First-principles data

r2SCAN gives HfCr6P4 in P-6m2 a DOS near EF (about ±0.4 eV) of 0.956 states/eV per atom, an arithmetic mean of the Voigt and Reuss shear moduli of 96.73 GPa, a modulus of elasticity (Hill average) of 254.9 GPa, an elastic tensor component C11 of 357.3 GPa, an elastic tensor component C12 of 200.4 GPa and an elastic tensor component C13 of 172.3 GPa.
PBEsol predicts that KHf3O2 in #71 has a DOS near EF (about ±0.4 eV) of 0.539 states/eV per atom.
LDA gives LiAgCu4Ga2S8 in #38 (biaxially strained by -1% in the (010) plane) a DOS near EF (about ±0.4 eV) of 0.629 states/eV per atom.
LAK predicts that indium monoantimonide in #63 (biaxially strained by +1% in the (100) plane) has a DOS near EF (about ±0.4 eV) of 0.369 states/eV per atom.